a-SiO2 with free OH at 1.4 per nm², ligand transfer O* + COCl2 → O-COCl* + Cl*, which hands Cl to a top Si atom (originally bonded to 4 O), surface unit cell of 1.45 nm² | transition-state theory on ωB97M-V//r2SCAN+rVV10 (remark: not checked against measurements; one patch of a glass that a learned potential made; the site is in a strained three-membered ring; the surface is metastable, as it has a lower form) | base-10 logarithm of the forward rate per unoccupied site in s⁻¹, from the gas at 1 Torr, 150 °C: -13.6 | base-10 logarithm of the forward rate per unoccupied site in s⁻¹, from the gas at 1 Torr, 250 °C: -10.9 | base-10 logarithm of the forward rate per unoccupied site in s⁻¹, from the gas at 1 Torr, 350 °C: -9.0 | log10 k_ads→TS (s⁻¹) at 150 °C, adsorbed state as reactant: -8.1 | log10 k_ads→TS (s⁻¹) at 250 °C, adsorbed state as reactant: -4.2 | log10 k_ads→TS (s⁻¹) at 350 °C, adsorbed state as reactant: -1.6